[r2SCAN+rVV10] free-standing Hf0.5Zr0.5O2 slab (parent phase: polar orthorhombic Pca21, orientation: (010), cation layers: 8), polar axis c, Hf and Zr in alternate planes, in-plane lattice relaxed, with areas as cut, bare (remark: not checked against measurements): lower principal in-plane strain from the bulk's lattice (positive if tensile) = -0.51 %, higher principal in-plane strain from the bulk's lattice (positive if tensile) = 0.80 %, energy gained by relaxing the in-plane lattice = 2.4 meV per cation
[r²SCAN] C at the asymmetric 31° grain boundary (-5 -3 4)/(-3 2 1) in θ-CuAl2, lowest arrangement found, 3.63 solute atoms per nm² (remark: not checked against measurements; the solute changed the boundary's structure; a lower structure may exist): segregation energy from its most stable site in bulk CuAl2 (negative if bound) (mean per solute atom) = -0.66 eV
[HSE06 on r2SCAN geometries] amorphous InGaZnO4 of low density (4.75 g/cm³), O atom (neighbours Ga at 1.94 Å (which has 4 O), In at 2.10 Å (4 O), In at 2.11 Å (5 O); 3.02 Å from the defect) at an O vacancy (charge +1; the missing O was bonded to 3 In; nearest metals In at 1.8 Å, In at 2.0 Å, In at 2.2 Å, Zn at 3.2 Å and Zn at 3.4 Å) (remark: not checked against measurements; a learned potential made the glass; this form is never the stable one in HSE06): isotropic ¹⁷O hyperfine coupling = -67.6 MHz, principal ¹⁷O hyperfine value (smallest in size) = -54.9 MHz, principal ¹⁷O hyperfine value (middle in size) = -55.6 MHz, principal ¹⁷O hyperfine value (largest in size) = -92.2 MHz
[ωB97M-V without VV10//ωB97X-D3(BJ)] gaseous VI2, name: vanadium diiodide: dipole moment = 0.00 D
[ωB97M-V//ωB97X-D3(BJ)] gas-phase dissociation SnH2Ph⁺ → SnH2 + Ph⁺ (remark: not checked against measurements): dissociation energy at 0 K = 3.50 eV
[ωB97M-V//ωB97X-D3(BJ)] IF5 + F⁻ channel of DEA to gaseous IF6 (remark: not checked against measurements): thermochemical threshold energy at 0 K = -2.30 eV
[r²SCAN] Ta- and N-doped o-HfO2 (Pca2₁), Ta on 6.25% of cation sites and N on 3.12% of anion sites, stress-free, one quasi-random Hf30Ta2O62N2 cell, uniform polarization reversal through the tetragonal structure (remark: the same calculation in r2SCAN+rVV10 missed its lab check; the tetragonal structure is distorted; real films switch at far lower fields): intrinsic coercive field from the path's steepest slope (forward) = 15.7 MV/cm, intrinsic coercive field from the path's steepest slope (backward) = 20.1 MV/cm
[HSE06 (partly with r2SCAN force constants) + T-matrix and Boltzmann transport] carbon (space group Fd-3m), Cu substitutional, neutral, 3 unpaired electrons, 1e20 defects/cm³ (remark: the same calculation in r2SCAN missed its lab check; leaves out scattering by the defect's spin or reorientation; from a small supercell, whose images affect the defect strongly): mean phonon-defect scattering rate from the mass change alone (4 THz) = 0.96 ns⁻¹, mean phonon-defect scattering rate from the mass change alone (6 THz) = 7.6 ns⁻¹, mean phonon-defect scattering rate from the mass change alone (8 THz) = 54 ns⁻¹, mean phonon-defect scattering rate from the mass change alone (12 THz) = 340 ns⁻¹, mean phonon-defect scattering rate from the mass change alone (16 THz) = 85 ns⁻¹, mean phonon-defect scattering rate from the mass change alone (24 THz) = 74 ns⁻¹
[a collision-limit estimate on PBE0-D3(BJ) with Lindemann falloff] gas-phase reaction Al(CH3CH(CH2)CH3)2(N(CH3)2) → Al(CH3CH(CH2)CH3)(N(CH3)2) + CH3CH(CH2)CH3 (remark: not checked against measurements): log10 of an upper bound on the rate constant in s⁻¹ (300 °C, in 100 Pa of N2) = -8.1
[r²SCAN] the fcc Cu(111) / 3 F atoms per nm² / fcc Cu(111) junction, listed from the bottom up, close-packed rows parallel, the two leads aligned (remark: an idealized interface): net Bader charge per area of the F = -2.2 e/nm²
[r2SCAN-D4//ωB97X-D3(BJ)] gaseous Mo(NtBu)2(NMe2), name: bis(tert-butylimido)(dimethylamido)molybdenum (remark: not checked against measurements): vertical ionization energy = 6.67 eV, adiabatic ionization energy = 6.22 eV, vertical electron affinity = 0.72 eV, adiabatic electron affinity = 0.97 eV, anion vertical detachment energy = 0.93 eV
[HSE06] Y+V co-substituted ZrO2 with the tetragonal P42/nmc structure (cation-site fractions: 3.12% Y, 3.12% V), stress-free, one quasi-random Zr30YVO64 cell (remark: the same calculation in r2SCAN+rVV10 missed its lab check): mean static permittivity (at fixed strain) = 43.8, lowest principal static permittivity (at fixed strain) = 20.7, middle principal static permittivity (at fixed strain) = 54.4, highest principal static permittivity (at fixed strain) = 56.4
[r2SCAN+SOC] CaGeNi (space group P4/nmm), r2SCAN structure: mean Fermi velocity = 4.32 ×10⁵ m/s
[ωB97X-D3(BJ)] gaseous SiHI⁻, doublet, anion of: iodosilylene: harmonic wavenumber (mode 1 of 3 in ascending order) = 270 cm-1, harmonic wavenumber (mode 2 of 3 in ascending order) = 687 cm-1, harmonic wavenumber (mode 3 of 3 in ascending order) = 1956 cm-1
[CCSD(T)//ωB97X-D3(BJ)] the gas-phase dissociative ionization e⁻ + HI → I⁺ + H + 2 e⁻ (remark: not checked against measurements): thermochemical threshold energy at 0 K = 13.22 eV
[HSE06] ZrSiO4 (space group I41/amd), F on O's site next to interstitial H, in its lowest form at each charge (remark: the pair may not be bound; not checked against measurements): transition level above valence band (+2/0) = 3.97 eV, pressure coefficient of the transition level's height above the valence band (+2/0) = -6 meV/GPa, pressure coefficient of the transition level's depth below the conduction band (+2/0) = 34 meV/GPa